Within r2SCAN, Sc₂VInC [P4/mmm] is found to have a N_3d(E_F) of Sc in states/(eV·Sc atom) of 0.32, a N_3d(E_F) of V in states/(eV·V atom) of 0.58, a N_5s(E_F) of In in states/(eV·In atom) of 0.006, a N_5p(E_F) of In in states/(eV·In atom) of 0.068 and a N_2p(E_F) of C in states/(eV·C atom) of 0.028.

Within r2SCAN, Ba₃Sr₄Ag₄ [Immm] is found to have a N_5d(E_F) of Ba in states/(eV·Ba atom) of 1.04, a N_4d(E_F) of Sr in states/(eV·Sr atom) of 0.70 and a N_4d(E_F) of Ag in states/(eV·Ag atom) of 0.024.